DFT results

According to SevenNet-0 (machine-learned potential), Cu2Ga2SSe3 (space group #5) has a formation energy per atom of -0.51 eV atom⁻¹. According to WC, the zirconium tantalum tungsten germanide ZrTaW2Ge2 (space group #99) has a theoretical Eg of 0.00 eV. At the PBEsol level, the Li-Mo-Os-In compound LiMoOsIn (space group #216) shows a density of states within about 0.2 eV of the Fermi energy of 0.142 states/eV per atom, an isotropic shear modulus μ (Hill approximation) of 60.06 GPa, a polycrystalline Young's modulus (Hill) of 162.7 GPa, a C11 of 247.6 GPa, a C12 of 156.2 GPa and a C44 of 72.14 GPa. At the HSE06 level, the cesium gallium selenide CsGaSe2 (space group #5) shows a theoretical Eg of 3.42 eV. At the r2SCAN level, K2Rb2SeSO6 (space group P3m1) shows a formation energy per atom of -1.73 eV atom⁻¹. At the PBEsol level, B7P2As3Sb2 (space group #160) (+2.4% biaxial strain in the (11-20) plane) (remark: doubtful: two programs disagree under PBEsol) shows a ΔE vs. the undeformed cell of 16.51 meV atom⁻¹. At the LDA level, TeAsBr (space group #156) shows a C13 of 19.44 GPa, a C33 of 40.81 GPa, a C44 of 17.77 GPa and a Poisson's ratio (Voigt–Reuss–Hill average) of 0.249. At the PET-OMAD-S (machine-learned potential) level, Na2Mg2PAs (space group #99) shows a C44 of 14.78 GPa, a Poisson's ratio (Voigt–Reuss–Hill average) of 0.259, a longitudinal acoustic velocity (polycrystalline average) of 4.978 km s⁻¹, a transverse sound velocity vt of the polycrystalline aggregate of 2.839 km s⁻¹ and an elastic Debye temperature θD of 335.3 K. According to HSE06, the cadmium indium tin arsenide CdIn2SnAs4 (space group #121) has a theoretical Eg of 0.31 eV. At the r2SCAN level, the Au-Rh compound AuRh (space group #187) shows a magnetic moment of 0.51 μ_B/atom. According to PET-OMat-S+D3(BJ) (machine-learned potential), the potassium hafnium iodide K2HfI6 (space group #148) (remark: without LO-TO splitting) has a highest phonon wavenumber at q = 0 (without LO–TO splitting) of 150 cm-1. According to SevenNet-l3i5 (machine-learned potential), the magnesium mercury oxide MgHgO2 (space group #15) (remark: without LO-TO splitting) has a highest phonon wavenumber at q = 0 (without LO–TO splitting) of 617 cm-1. According to MACE-MPA-0 (machine-learned potential), Li2In2TeSe3 (space group #5) has a bulk modulus K of 28 GPa. According to rev-vdW-DF2, the cesium indium bromide CsIn3Br4 (space group #65) (on the lattice of TlIn3Br4) has a theoretical minimum vertical band gap of 1.532 eV. At the PET-OMat-S (machine-learned potential) level, the W-Pt-Ni compound WPt2Ni (space group #47) shows a V/N of 14.4 A^3/atom. At the AM05 level, the titanium zinc indium nitride Ti4ZnInN2 (space group #187) shows a density of states within about 0.2 eV of the Fermi energy of 0.480 states/eV per atom. At the r2SCAN+D3(BJ) level, the bismuth niobium oxide BiNbO4 (space group #60) shows a formation energy per atom of -2.30 eV atom⁻¹. At the PBEsol level, In2BiSbSe4 (space group #10) (-1.6% biaxial strain in the (001) plane) shows a lowest Γ-point phonon frequency excluding acoustic modes (imaginary reported as negative) of 38.70 cm-1. At the PBEsol level, Hf3BC3 (space group #123) shows a phonon-limited basal-plane resistivity at 300 K of 23.17 micro-ohm cm, a ρph(300 K) along c of 39.52 micro-ohm cm, a total EPC strength λ of 0.557 and an electron mean free path at 300 K of 9.753 nm. According to optB88-vdW, the Ta-Nb-Mo-Rh compound TaNb2Mo2Rh (space group #107) (at 12 GPa) has a density of states within about 0.4 eV of the Fermi energy of 0.675 states/eV per atom. At the LAK level, the Ti-Mn-Co-Sn compound TiMnCoSn (space group #216) (+3% biaxial strain in the (001) plane) shows a ΔE vs. the undeformed cell of 27.19 meV atom⁻¹ and a half-trace of the in-plane stress tensor (compression negative) of 9.903 GPa. According to optB88-vdW, the lanthanum hafnium arsenide LaHfAs2 (space group #166) has a density of states within about 0.2 eV of the Fermi energy of 0.424 states/eV per atom and a Fermi velocity averaged over the Fermi surface of 5.707 10⁵ m/s. At the PBEsol level, the indium lead oxide InPbO3 (space group #162) shows a V/N of 18.5 A^3/atom. At the r2SCAN level, the scandium indium aluminum nitride Sc3In3Al2N8 (space group #10) (-3% uniaxial strain along [010], other dimensions held) shows a lowest Γ-point phonon frequency excluding acoustic modes (imaginary reported as negative) of 126.7 cm-1, an average ε∞ of 7.421 and a mean long-wavelength refractive index of 2.724. According to PBEsol, the gallium indium arsenide GaIn3As4 (space group #164) has a density of states within about 0.2 eV of the Fermi energy of 0.413 states/eV per atom. According to rev-vdW-DF2, CsLiSnBr4Cl2 (space group #5) has a V/N of 35.8 A^3/atom. According to r2SCAN+D3(BJ)-ATM, BaBiAsO6 (space group #149) has a V/N of 15.4 A^3/atom. According to HSE06, the Ir-Cu-Al compound IrCu2Al4 (space group #65) (remark: doubtful: it includes the strain energy of another functional's geometry) has a formation energy per atom of -0.56 eV atom⁻¹. According to SevenNet-l3i5 (machine-learned potential), the lead tin sulfide PbSnS3 (space group #12) has a lowest Γ-point phonon frequency excluding acoustic modes (imaginary reported as negative) of -49.16 cm-1. At the r2SCAN level, the hafnium niobium ruthenium nitride HfNbRuN3 (space group #149) shows a formation energy per atom of -0.84 eV atom⁻¹. According to HSE06, WPt2 (space group Immm) (+1% biaxial strain in the (001) plane) has a density of states within about 0.2 eV of the Fermi energy of 0.428 states/eV per atom, a Fermi velocity averaged over the Fermi surface of 6.897 10⁵ m/s, a ΔE vs. the undeformed cell of 5.870 meV atom⁻¹ and a half-trace of the in-plane stress tensor (compression negative) of 6.229 GPa. At the AM05 level, the hafnium antimonide Hf3Sb (space group #223) (on the lattice of Ti3Sb) shows a density of states within about 0.2 eV of the Fermi energy of 1.004 states/eV per atom.